Computed values

According to DFT (r2SCAN), Ag interstitial at the 30° Shockley partial dislocation in Si (Fd-3m) (Burgers vector 1/6⟨112⟩, line along ⟨110⟩, glide plane (111), core structure: glide set, with its core atoms paired along the line, one defect per 15.4 Å of line) (remark: this method missed its lab check) has a binding energy to the dislocation in charge state +1 (positive = attractive) of 1.33 eV. According to HSE06 on r2SCAN geometries, interstitial Ni at the Si core of the basal 30° Shockley partial in SiC (P63mc) (4H polytype, Burgers vector 1/3⟨1-100⟩, line along ⟨11-20⟩, glide plane (0001), core structure: glide set, with its core atoms paired along the line, one defect per 12.3 Å of line) (remark: the same calculation in r2SCAN missed its lab check in Si) has a dislocation binding energy with the Fermi level at the middle of the band gap, positive if attractive, defect charge 0 in the bulk and +1 at the dislocation core of 1.36 eV, a binding energy to the dislocation in charge state +1 (positive = attractive) of 2.23 eV and a binding energy to the dislocation in charge state 0 (positive = attractive) of 1.17 eV.